Relaxed structures from a DFT study of Co substituting for Si at the (113) twin boundary in C54 TiSi2

They can include metastable forms and reference structures, such as a clean host or a free molecule. Learned potentials proposed many of the starting structures, and made any amorphous part.

A slab (1 Co, 95 Si and 48 Ti atoms), relaxed in r2SCAN with the first 20 atoms held:
144
Lattice="9.5151 0 0 3.6002 7.5218 0 0 0 40.75" pbc="T T F"
Si 5.832 3.123 18.405
Si 10.589 3.123 18.405
Si 4.633 6.003 18.535
Si 9.391 6.003 18.535
Ti 3.577 1.875 18.972
Ti 8.335 1.875 18.972
Si 1.158 0.936 19.682
Si 5.915 0.936 19.682
Ti 2.395 4.929 19.682
Ti 7.152 4.929 19.682
Si 4.847 6.037 20.796
Si 9.605 6.037 20.796
Si 2.337 2.722 20.983
Si 7.095 2.722 20.983
Si 7.171 7.128 21.169
Si 11.928 7.128 21.169
Ti 4.743 3.61 21.492
Ti 9.501 3.61 21.492
Ti 1.103 0.764 22.145
Ti 5.861 0.764 22.145
Si 5.832 4.996 6.505
Si 7.443 1.472 6.795
Si 4.692 7.171 6.903
Si 9.423 7.279 6.916
Si 2.378 1.628 6.993
Ti 8.181 3.987 7.246
Ti 3.706 3.899 7.276
Co 9.613 1.711 7.403
Si 10.695 3.729 7.547
Ti 11.893 6.7 7.877
Ti 7.159 6.765 7.852
Si 5.965 2.88 8.059
Si 4.851 5.579 8.727
Si 9.483 5.639 8.669
Si 3.656 1.584 8.956
Si 8.309 1.453 9.126
Si 2.459 4.496 9.442
Si 7.143 4.488 9.464
Ti 1.232 0.454 9.565
Ti 5.963 0.495 9.589
Ti 9.58 3.376 10.13
Ti 4.795 3.385 10.255
Si 7.219 6.831 10.422
Si 11.965 6.782 10.425
Si 2.403 2.222 10.987
Si 7.125 2.25 11.056
Si 4.763 5.74 11.217
Si 9.529 5.717 11.17
Si 9.518 1.09 11.744
Si 4.745 1.098 11.77
Ti 2.414 4.576 11.973
Ti 7.167 4.596 11.987
Ti 5.991 7.49 12.555
Ti 10.758 7.482 12.552
Si 9.567 3.417 12.724
Si 4.811 3.421 12.79
Si 8.405 6.338 13.35
Si 3.631 6.335 13.364
Si 2.353 2.326 13.531
Si 7.124 2.314 13.555
Si 5.943 5.225 14.108
Si 10.693 5.219 14.092
Ti 4.767 1.17 14.311
Ti 9.523 1.174 14.297
Ti 3.585 4.079 14.92
Ti 8.351 4.079 14.904
Si 2.416 0.01 15.1
Si 7.174 0.006 15.099
Si 5.989 2.917 15.729
Si 10.749 2.911 15.72
Si 3.564 6.447 15.869
Si 8.316 6.448 15.865
Si 3.536 1.815 16.439
Si 8.298 1.812 16.435
Ti 5.988 5.265 16.637
Ti 10.745 5.262 16.63
Ti 1.188 0.713 17.247
Ti 5.946 0.714 17.246
Si 3.605 4.074 17.488
Si 8.363 4.074 17.482
Si 7.143 7.068 18.031
Si 11.898 7.069 18.03
Si 2.359 4.873 22.313
Si 7.116 4.873 22.313
Si 3.531 1.902 22.947
Si 8.288 1.903 22.947
Si 4.797 5.928 23.192
Si 9.555 5.928 23.192
Si 5.938 3.076 23.69
Si 10.695 3.077 23.69
Ti 7.149 7.059 23.849
Ti 11.906 7.059 23.849
Ti 3.537 4.167 24.487
Ti 8.294 4.167 24.487
Si 1.135 0.722 24.682
Si 5.892 0.722 24.681
Si 5.936 5.322 25.294
Si 10.693 5.322 25.295
Si 3.59 1.814 25.456
Si 8.347 1.814 25.456
Si 3.602 6.434 26.025
Si 8.36 6.434 26.025
Ti 5.945 2.955 26.239
Ti 10.702 2.955 26.239
Ti 2.353 0.064 26.827
Ti 7.111 0.064 26.827
Si 3.537 4.113 27.023
Si 8.295 4.113 27.023
Si 4.709 1.211 27.62
Si 9.466 1.211 27.62
Si 5.956 5.232 27.771
Si 10.714 5.232 27.771
Si 2.409 2.306 28.387
Si 7.166 2.305 28.387
Ti 3.584 6.38 28.567
Ti 8.342 6.38 28.567
Ti 4.761 3.462 29.155
Ti 9.518 3.462 29.155
Si 5.946 7.505 29.391
Si 10.704 7.505 29.391
Si 2.343 4.603 29.873
Si 7.101 4.603 29.873
Si 4.793 1.081 30.144
Si 9.55 1.081 30.144
Si 4.757 5.742 30.722
Si 9.514 5.742 30.722
Ti 2.425 2.243 30.959
Ti 7.183 2.243 30.959
Ti 7.084 6.908 31.614
Ti 11.842 6.909 31.614
Si 4.835 3.434 31.695
Si 9.593 3.434 31.695
Si 2.54 4.46 32.239
Si 7.298 4.46 32.239
Si 1.028 0.502 32.331
Si 5.785 0.502 32.33
Si 3.874 1.882 33.248
Si 8.633 1.881 33.248
Ti 4.719 5.644 33.245
Ti 9.477 5.644 33.245
Ti 1.47 2.78 33.714
Ti 6.229 2.778 33.713
Si 7.047 5.504 34.253
Si 11.804 5.504 34.253

A slab (96 Si and 48 Ti atoms), relaxed in r2SCAN with the first 20 atoms held:
144
Lattice="9.5151 0 0 3.6002 7.5218 0 0 0 40.75" pbc="T T F"
Si 5.832 3.123 18.405
Si 10.589 3.123 18.405
Si 4.633 6.003 18.535
Si 9.391 6.003 18.535
Ti 3.577 1.875 18.972
Ti 8.335 1.875 18.972
Si 1.158 0.936 19.682
Si 5.915 0.936 19.682
Ti 2.395 4.929 19.682
Ti 7.152 4.929 19.682
Si 4.847 6.037 20.796
Si 9.605 6.037 20.796
Si 2.337 2.722 20.983
Si 7.095 2.722 20.983
Si 7.171 7.128 21.169
Si 11.928 7.128 21.169
Ti 4.743 3.61 21.492
Ti 9.501 3.61 21.492
Ti 1.103 0.764 22.145
Ti 5.861 0.764 22.145
Si 5.965 4.784 6.488
Si 9.58 6.721 6.819
Si 4.775 6.885 6.784
Si 7.292 1.374 6.878
Si 2.528 1.512 6.877
Si 10.764 4.413 7.199
Si 9.73 1.781 7.257
Ti 3.695 3.927 7.263
Ti 8.276 3.9 7.309
Ti 7.188 6.718 7.832
Ti 12.011 6.778 7.886
Si 5.948 2.862 8.076
Si 4.88 5.556 8.766
Si 3.689 1.595 8.878
Si 9.412 5.585 8.864
Si 8.309 1.516 9.11
Si 2.455 4.511 9.417
Ti 1.219 0.47 9.496
Ti 5.973 0.484 9.535
Si 7.125 4.47 9.472
Ti 9.577 3.379 10.174
Ti 4.798 3.385 10.259
Si 7.21 6.836 10.397
Si 11.961 6.779 10.418
Si 2.42 2.216 10.939
Si 7.127 2.232 11.079
Si 4.763 5.741 11.227
Si 9.544 5.711 11.263
Si 4.759 1.094 11.748
Si 9.521 1.089 11.729
Ti 2.416 4.573 11.96
Ti 7.17 4.599 11.989
Ti 6.004 7.492 12.55
Ti 10.772 7.495 12.556
Si 9.574 3.407 12.742
Si 4.815 3.423 12.788
Si 3.631 6.335 13.36
Si 8.389 6.347 13.369
Si 2.352 2.329 13.509
Si 7.119 2.321 13.563
Si 5.942 5.226 14.107
Si 10.703 5.219 14.091
Ti 4.764 1.174 14.304
Ti 9.524 1.172 14.293
Ti 3.586 4.079 14.917
Ti 8.354 4.082 14.911
Si 2.414 0.016 15.096
Si 7.175 0.01 15.099
Si 5.987 2.916 15.733
Si 10.756 2.908 15.716
Si 3.565 6.448 15.868
Si 8.318 6.45 15.87
Si 3.537 1.815 16.436
Si 8.301 1.813 16.435
Ti 5.989 5.267 16.635
Ti 10.745 5.262 16.628
Ti 1.19 0.714 17.246
Ti 5.948 0.715 17.246
Si 3.605 4.074 17.486
Si 8.364 4.073 17.484
Si 7.142 7.069 18.035
Si 11.899 7.068 18.029
Si 2.359 4.873 22.314
Si 7.117 4.873 22.314
Si 3.531 1.902 22.947
Si 8.288 1.903 22.947
Si 4.798 5.928 23.193
Si 9.556 5.929 23.193
Si 5.939 3.076 23.69
Si 10.696 3.076 23.69
Ti 7.15 7.059 23.85
Ti 11.908 7.059 23.85
Ti 3.538 4.167 24.487
Ti 8.295 4.167 24.487
Si 1.136 0.722 24.682
Si 5.894 0.722 24.682
Si 5.937 5.321 25.295
Si 10.695 5.321 25.295
Si 3.591 1.814 25.456
Si 8.349 1.814 25.456
Si 3.603 6.433 26.025
Si 8.361 6.433 26.025
Ti 5.947 2.954 26.239
Ti 10.704 2.954 26.239
Ti 2.355 0.063 26.827
Ti 7.113 0.063 26.827
Si 3.539 4.112 27.023
Si 8.297 4.113 27.023
Si 4.711 1.21 27.621
Si 9.468 1.21 27.621
Si 5.959 5.232 27.771
Si 10.716 5.232 27.771
Si 2.411 2.305 28.387
Si 7.168 2.305 28.387
Ti 3.587 6.38 28.567
Ti 8.344 6.38 28.567
Ti 4.763 3.462 29.155
Ti 9.521 3.462 29.155
Si 5.949 7.504 29.391
Si 10.706 7.504 29.391
Si 2.346 4.603 29.873
Si 7.103 4.603 29.873
Si 4.795 1.08 30.145
Si 9.553 1.08 30.145
Si 4.759 5.741 30.723
Si 9.517 5.741 30.723
Ti 2.428 2.242 30.959
Ti 7.186 2.242 30.959
Ti 7.087 6.907 31.614
Ti 11.845 6.907 31.614
Si 4.839 3.433 31.696
Si 9.596 3.433 31.696
Si 2.543 4.459 32.24
Si 7.301 4.459 32.24
Si 1.031 0.501 32.331
Si 5.789 0.501 32.331
Si 3.878 1.882 33.248
Si 8.635 1.882 33.248
Ti 4.722 5.643 33.245
Ti 9.48 5.643 33.245
Ti 1.474 2.778 33.715
Ti 6.231 2.778 33.715
Si 7.05 5.503 34.254
Si 11.808 5.503 34.254

A slab (1 Co, 95 Si and 48 Ti atoms, net moment 0.1 μB), relaxed in r2SCAN with the first 20 atoms held:
144
Lattice="9.5151 0 0 3.6002 7.5218 0 0 0 40.75" pbc="T T F"
Si 5.832 3.123 18.405
Si 10.589 3.123 18.405
Si 4.633 6.003 18.535
Si 9.391 6.003 18.535
Ti 3.577 1.875 18.972
Ti 8.335 1.875 18.972
Si 1.158 0.936 19.682
Si 5.915 0.936 19.682
Ti 2.395 4.929 19.682
Ti 7.152 4.929 19.682
Si 4.847 6.037 20.796
Si 9.605 6.037 20.796
Si 2.337 2.722 20.983
Si 7.095 2.722 20.983
Si 7.171 7.128 21.169
Si 11.928 7.128 21.169
Ti 4.743 3.61 21.492
Ti 9.501 3.61 21.492
Ti 1.103 0.764 22.145
Ti 5.861 0.764 22.145
Si 3.62 1.437 6.5
Si 8.378 1.437 6.5
Si 5.987 4.774 6.723
Si 10.744 4.774 6.723
Si 1.206 0.368 7.07
Si 5.964 0.368 7.07
Ti 3.626 3.853 7.303
Ti 8.383 3.853 7.303
Si 5.995 2.652 7.944
Si 10.752 2.652 7.944
Ti 7.216 6.765 7.853
Ti 11.974 6.765 7.853
Si 4.798 5.711 8.592
Si 9.555 5.711 8.592
Si 3.583 1.589 8.893
Si 8.34 1.589 8.893
Si 2.405 4.487 9.41
Si 7.162 4.487 9.41
Ti 1.212 0.486 9.661
Ti 5.97 0.486 9.661
Ti 4.812 3.352 10.213
Ti 9.569 3.352 10.214
Si 7.216 6.82 10.403
Si 11.974 6.82 10.403
Si 2.438 2.229 11.026
Si 7.195 2.229 11.026
Si 4.76 5.723 11.156
Si 9.518 5.723 11.156
Si 4.736 1.112 11.779
Si 9.494 1.112 11.779
Ti 2.406 4.583 11.959
Ti 7.164 4.583 11.959
Ti 5.988 7.487 12.543
Ti 10.745 7.487 12.543
Si 4.803 3.428 12.765
Si 9.56 3.428 12.766
Si 3.641 6.334 13.337
Si 8.398 6.334 13.337
Si 2.361 2.324 13.533
Si 7.119 2.324 13.533
Si 5.945 5.223 14.09
Si 10.703 5.223 14.09
Ti 4.767 1.169 14.316
Ti 9.525 1.169 14.316
Ti 3.588 4.081 14.92
Ti 8.346 4.081 14.92
Si 2.418 0.014 15.095
Si 7.175 0.014 15.095
Si 5.989 2.917 15.717
Si 10.747 2.917 15.717
Si 3.559 6.45 15.858
Si 8.317 6.45 15.858
Si 3.535 1.816 16.439
Si 8.293 1.816 16.439
Ti 5.987 5.264 16.628
Ti 10.744 5.264 16.627
Ti 1.188 0.714 17.243
Ti 5.945 0.714 17.243
Si 3.604 4.074 17.487
Si 8.362 4.074 17.487
Si 7.144 7.067 18.029
Si 11.901 7.067 18.028
Si 2.358 4.874 22.313
Si 7.117 4.873 22.315
Si 3.53 1.901 22.946
Si 8.288 1.904 22.946
Si 4.802 5.928 23.194
Si 9.553 5.93 23.192
Si 5.935 3.08 23.694
Si 10.694 3.076 23.686
Ti 11.907 7.061 23.846
Ti 7.149 7.058 23.852
Ti 3.537 4.168 24.487
Ti 8.293 4.169 24.491
Si 1.137 0.724 24.679
Si 5.892 0.72 24.681
Si 5.932 5.324 25.313
Si 10.696 5.326 25.288
Si 3.592 1.815 25.455
Si 8.343 1.816 25.452
Si 3.604 6.439 26.022
Si 8.36 6.436 26.032
Ti 5.949 2.954 26.245
Ti 10.702 2.961 26.23
Ti 2.355 0.063 26.821
Ti 7.107 0.075 26.828
Si 3.551 4.12 27.018
Si 8.287 4.115 27.03
Si 4.708 1.206 27.624
Si 9.456 1.217 27.606
Si 6.002 5.227 27.809
Si 10.714 5.242 27.754
Si 2.424 2.297 28.35
Si 7.168 2.31 28.42
Ti 3.601 6.389 28.569
Ti 8.347 6.371 28.59
Ti 9.532 3.466 29.136
Ti 4.767 3.467 29.157
Si 5.929 7.51 29.383
Si 10.711 7.494 29.391
Si 2.366 4.611 29.816
Si 7.13 4.598 30.005
Si 9.522 1.094 30.125
Si 4.784 1.116 30.186
Si 4.788 5.713 30.721
Si 9.54 5.691 30.728
Ti 2.422 2.271 30.892
Ti 7.193 2.257 31.015
Si 9.653 3.377 31.626
Ti 7.136 6.841 31.554
Ti 11.893 6.889 31.573
Si 4.756 3.374 31.692
Si 2.504 4.51 32.183
Si 5.926 0.406 32.286
Si 1.104 0.521 32.264
Si 7.09 4.549 32.582
Co 3.877 1.43 32.901
Ti 9.528 5.532 33.23
Ti 4.738 5.651 33.271
Si 8.509 2.918 33.617
Ti 5.916 2.575 33.688
Ti 1.685 2.718 33.654
Si 2.508 0.134 34.12
Si 11.844 5.489 34.239

A slab (96 Si and 48 Ti atoms), relaxed in r2SCAN with the first 20 atoms held:
144
Lattice="9.5151 0 0 3.6002 7.5218 0 0 0 40.75" pbc="T T F"
Si 5.832 3.123 18.405
Si 10.589 3.123 18.405
Si 4.633 6.003 18.535
Si 9.391 6.003 18.535
Ti 3.577 1.875 18.972
Ti 8.335 1.875 18.972
Si 1.158 0.936 19.682
Si 5.915 0.936 19.682
Ti 2.395 4.929 19.682
Ti 7.152 4.929 19.682
Si 4.847 6.037 20.796
Si 9.605 6.037 20.796
Si 2.337 2.722 20.983
Si 7.095 2.722 20.983
Si 7.171 7.128 21.169
Si 11.928 7.128 21.169
Ti 4.743 3.61 21.492
Ti 9.501 3.61 21.492
Ti 1.103 0.764 22.145
Ti 5.861 0.764 22.145
Si 3.62 1.437 6.5
Si 8.377 1.437 6.5
Si 5.987 4.774 6.722
Si 10.744 4.774 6.723
Si 1.206 0.368 7.07
Si 5.964 0.368 7.07
Ti 3.626 3.853 7.303
Ti 8.384 3.853 7.303
Si 5.995 2.652 7.944
Si 10.752 2.652 7.944
Ti 7.216 6.765 7.853
Ti 11.974 6.765 7.853
Si 4.798 5.711 8.592
Si 9.556 5.711 8.592
Si 3.583 1.589 8.893
Si 8.34 1.589 8.893
Si 2.405 4.487 9.41
Si 7.162 4.487 9.41
Ti 1.212 0.486 9.661
Ti 5.97 0.486 9.661
Ti 4.812 3.353 10.214
Ti 9.569 3.353 10.214
Si 7.216 6.82 10.403
Si 11.974 6.82 10.403
Si 2.438 2.229 11.026
Si 7.195 2.229 11.026
Si 4.76 5.723 11.156
Si 9.518 5.723 11.156
Si 4.736 1.112 11.779
Si 9.494 1.112 11.779
Ti 2.407 4.583 11.959
Ti 7.164 4.583 11.959
Ti 5.988 7.487 12.543
Ti 10.745 7.487 12.543
Si 4.803 3.428 12.765
Si 9.56 3.428 12.765
Si 3.641 6.334 13.337
Si 8.398 6.334 13.337
Si 2.361 2.324 13.533
Si 7.119 2.324 13.533
Si 5.946 5.223 14.09
Si 10.703 5.223 14.09
Ti 4.768 1.169 14.316
Ti 9.525 1.169 14.316
Ti 3.588 4.081 14.92
Ti 8.346 4.081 14.92
Si 2.418 0.014 15.095
Si 7.176 0.014 15.095
Si 5.989 2.917 15.717
Si 10.747 2.917 15.717
Si 3.559 6.45 15.858
Si 8.317 6.45 15.858
Si 3.535 1.816 16.439
Si 8.293 1.816 16.439
Ti 5.987 5.264 16.628
Ti 10.744 5.264 16.627
Ti 1.188 0.714 17.243
Ti 5.945 0.714 17.243
Si 3.604 4.074 17.487
Si 8.362 4.074 17.487
Si 7.144 7.067 18.029
Si 11.901 7.067 18.028
Si 2.36 4.874 22.312
Si 7.117 4.872 22.316
Si 3.53 1.901 22.947
Si 8.288 1.904 22.947
Si 4.801 5.928 23.195
Si 9.552 5.93 23.192
Si 5.935 3.08 23.695
Si 10.694 3.078 23.686
Ti 11.907 7.06 23.847
Ti 7.147 7.058 23.852
Ti 3.538 4.167 24.487
Ti 8.294 4.168 24.491
Si 1.135 0.724 24.679
Si 5.893 0.719 24.681
Si 5.932 5.325 25.313
Si 10.696 5.325 25.288
Si 3.589 1.814 25.456
Si 8.34 1.817 25.453
Si 3.603 6.437 26.02
Si 8.362 6.434 26.028
Ti 5.944 2.956 26.249
Ti 10.701 2.961 26.227
Ti 2.354 0.06 26.821
Ti 7.11 0.071 26.827
Si 3.55 4.12 27.02
Si 8.285 4.118 27.029
Si 4.708 1.201 27.623
Si 9.462 1.218 27.602
Si 5.999 5.229 27.814
Si 10.715 5.239 27.757
Si 2.418 2.308 28.354
Si 7.165 2.313 28.424
Ti 3.586 6.391 28.562
Ti 8.352 6.371 28.58
Ti 9.524 3.467 29.136
Ti 4.77 3.461 29.153
Si 2.335 0.002 29.38
Si 10.701 7.499 29.393
Si 2.351 4.613 29.843
Si 7.139 4.612 30.007
Si 9.484 1.095 30.118
Si 4.821 1.081 30.155
Si 9.529 5.696 30.725
Si 4.79 5.753 30.698
Ti 2.419 2.263 30.893
Ti 7.166 2.269 31.022
Si 9.652 3.379 31.615
Ti 7.117 6.917 31.576
Ti 11.885 6.857 31.583
Si 4.803 3.444 31.669
Si 1.058 0.522 32.234
Si 2.549 4.45 32.212
Si 5.896 0.431 32.343
Si 7.132 4.615 32.561
Si 3.813 1.551 33.035
Ti 9.575 5.523 33.22
Ti 4.74 5.66 33.236
Si 8.481 2.893 33.604
Ti 5.961 2.727 33.702
Ti 1.51 2.759 33.727
Si 2.31 0.163 34.205
Si 11.883 5.472 34.246
